Computed values

ordered W₀.₅Mo₀.₅Se₁.₇₅Te₀.₂₅ (P3m1); GFN1-xTB (tight binding); softest optical mode frequency at q = 0 (negative if unstable) 14.79 1/cm